1. amorphous InGaZnO4 of low density (5.53 g/cm³), In atom (bonded to 6 O; to 5 O without the defect; 3.92 Å from the defect) at interstitial H (charge -1; as H on metal; nearest metals Zn at 1.6 Å, Zn at 1.7 Å, Zn at 2.5 Å, Zn at 2.9 Å and Zn at 3.1 Å): HSE06 on r2SCAN geometries (remark: such values missed their lab check, which had only other elements; a learned potential made the glass; usually not the lowest form at this charge; includes a lasting rearrangement of the glass; the sign means little, as η is near 1) QCC C_Q for In-115 -113 MHz